Simulation summary

With r2SCAN meta-GGA, we obtain for the F interstitial in N₃Ta₄ (I4/mmm) (alternative low-energy site, F kicks out a host N atom and occupies its site, coordinated by 5 Ta and 4 N, 0.66 Å from the nearest ideal N position, with host N displaced off-lattice) a d_min(F-Ta) of 2.06 Å and a d_min(F-N) of 2.59 Å.